Calculated properties

With r²SCAN, we obtain for Ag4SnSb (P4mm) a computed band-gap energy (incl. SOC) of 0.00 eV.

Calculations on Y3Ni3Sb4 (I-43d) with HSE yield a computed band-gap energy (incl. SOC) of 0.00 eV.

With r²SCAN, we obtain for WMoCo (Fddd) a computed band-gap energy (incl. SOC) of 0.00 eV.

With r²SCAN, we obtain for Sc2Mg2PdPt2Zn (P-4m2) a computed band-gap energy (incl. SOC) of 0.00 eV.

With HSE, we obtain for BaBi (C2/m) a computed band-gap energy (incl. SOC) of 0.00 eV.

With HSE, we obtain for NiSiSb (P21/c) a computed band-gap energy (incl. SOC) of 0.00 eV.

Calculations on Ra2FeThO6 (Fm-3m) with r2SCAN+U yield a computed band-gap energy (incl. SOC) of 0.00 eV.

Calculations on MnSb3 (Pnma) with r²SCAN yield a computed band-gap energy (incl. SOC) of 0.00 eV.

Calculations on PdPtAgIn (F-43m) with r²SCAN yield a computed band-gap energy (incl. SOC) of 0.00 eV.

Calculations on YIrZn (P-62m) with r²SCAN yield a computed band-gap energy (incl. SOC) of 0.00 eV.

Calculations on PdNTe (P21/c) with HSE yield a computed band-gap energy (incl. SOC) of 0.00 eV.

Calculations on Mn2FeAuN (P4/mmm) with r²SCAN yield a computed band-gap energy (incl. SOC) of 0.00 eV.

Calculations on Mg2Sb (I4/mmm) with HSE yield a computed band-gap energy (incl. SOC) of 0.00 eV.

With r²SCAN, we obtain for Li13Sn5 (P-3m1) a computed band-gap energy (incl. SOC) of 0.00 eV.

Calculations on Hf2Zr4C3S3 (C2/c) with r²SCAN yield a computed band-gap energy (incl. SOC) of 0.00 eV.

Calculations on La2Pt2In (Cmmm) with r²SCAN yield a computed band-gap energy (incl. SOC) of 0.00 eV.

With r²SCAN, we obtain for CuAu4Si (P-1) a computed band-gap energy (incl. SOC) of 0.00 eV.

Calculations on Ce2Pt2Pb (P4/mbm) with r²SCAN yield a computed band-gap energy (incl. SOC) of 0.00 eV.

With r²SCAN, we obtain for NbFePt3 (C2/c) a computed band-gap energy (incl. SOC) of 0.00 eV.

Calculations on Nb2V2W (Cmcm) with r²SCAN yield a computed band-gap energy (incl. SOC) of 0.00 eV.

Calculations on Sr4In5Sn6 (Cmc21) with r²SCAN yield a computed band-gap energy (incl. SOC) of 0.00 eV.

With HSE, we obtain for Ga7BN8 (Cm) a computed band-gap energy (incl. SOC) of 3.40 eV.

With r²SCAN, we obtain for Mn2Pt9Zn (P4/mmm) a computed band-gap energy (incl. SOC) of 0.00 eV.

With r2SCAN+rVV10, we obtain for Y5Co2Te2 (Cmcm) a computed band-gap energy (incl. SOC) of 0.00 eV.